Task: estimate the r2SCAN+D3(BJ) result for monoclinic FeNb2S6 (Cm) (under uniaxial strain of +0.8% in the [010] direction) (remark: doubtful).
Answer: m_e* 0.52 m₀

Q: What does GLLB-SC give for defect chalcopyrite mercury selenogallate (ε = +3% along [001], all other strain components zero)?
A: The m_e* is 0.14 m₀.

Q: What does SCAN give for monoclinic SrCaO4 (C2/m) (remark: doubtful)?
A: The m_e* is 0.72 m₀.

Task: estimate the r2SCAN+D3(BJ)-ATM result for monoclinic C10H8N2S2 (P21/c) (P = 3 GPa).
Answer: m_e* 1.15 m₀

Task: estimate the DFT (LDA) result for tetragonal Ga2Te5 (digallium pentatelluride) (I4/m).
Answer: m_e* 0.18 m₀

Task: estimate the DFT-PBEsol result for Cs2Rb2KCuSb2 (R-3m) (+1% biaxial strain in the (10-10) plane).
Answer: m_e* 0.19 m₀

Task: estimate the HSE06+D3(BJ) result for triclinic C12H10Cl2HgN2O4 (P-1).
Answer: m_e* 6.03 m₀

Q: What does LAK give for SnZrTi2O8 (P422)?
A: The m_e* is 0.65 m₀.

Q: What does DFT (r2SCAN) give for orthorhombic KAsHf2O6 (Amm2) (P = 6 GPa)?
A: The m_e* is 1.20 m₀.

Q: What does DFT-PBEsol give for trigonal CdS (cadmium(II) sulfide) (P3m1) (keeping the HgS lattice)?
A: The m_e* is 0.11 m₀.
As measured, unstrained CdS (wurtzite, zincblende) has an electron mass of 0.21 m_e (300 K).

Q: What does hybrid DFT (HSE06) give for Ba3ZnP2O (P4/mmm) (at 3 GPa)?
A: The m_e* is 0.43 m₀.

Q: What does r2SCAN+D3(BJ) give for CdI2-type silicon(IV) sulfide (P = 2 GPa)?
A: The m_e* is 0.36 m₀.

Task: estimate the rSCAN result for rhombohedral Al6N5As (R3).
Answer: m_e* 0.26 m₀

Task: estimate the HISS result for triclinic C15H15N3O2 (P-1) (P = 1 GPa).
Answer: m_e* 2.89 m₀

Task: estimate the r2SCAN+D3(BJ) result for monoclinic C18H10Cl2Bi2 (P21/c).
Answer: m_e* 1.96 m₀

Task: estimate the DFT (LDA) result for tetragonal SiGeS4 (I-4) (-3% (100) biaxial strain).
Answer: m_e* 0.92 m₀

Q: What does TASK give for trigonal HgSe (mercuric selenide) (P3221) (under uniaxial strain of +2.4% in the [1-100] direction)?
A: The m_e* is 0.53 m₀.
In experiments on unstrained HgSe (F-43m), the electron mass is 0.03 m_e (density-of-states).

Task: estimate the DFT (LDA) result for trigonal Al2H2FBr3 (P3m1) (remark: doubtful).
Answer: m_e* 0.65 m₀

Q: What does DFT-PBEsol give for stannite-type Cu2CdSiTe4 (remark: doubtful)?
A: The m_e* is 0.05 m₀.

Task: estimate the DFT-PBEsol result for monoclinic SiO2 (silicon dioxide) (P21/c) (remark: doubtful: it relaxed to a cell whose proportions differ from the given one's by over 8%).
Answer: m_e* 0.48 m₀
Experimentally, SiO2 (amorphous) has an electron mass of 0.5 m_e (film, tunnelling effective mass, thermally grown thin oxide, Fowler-Nordheim tunnelling).

Task: estimate the DFT (r2SCAN) result for tetragonal Ga2S3 (gallium sesquisulfide) (I41md) (under uniaxial strain of +2% in the [001] direction).
Answer: m_e* 0.30 m₀

Q: What does DFT (LDA) give for tetragonal Na2GeMoN4 (I-4)?
A: The m_e* is 0.72 m₀.

Task: estimate the r2SCAN+rVV10 result for triclinic C18H15BrF3NO (P1).
Answer: m_e* 2.07 m₀

Task: estimate the WC result for tetragonal SrCaTi2N4 (P4mm) (remark: doubtful).
Answer: m_e* 0.22 m₀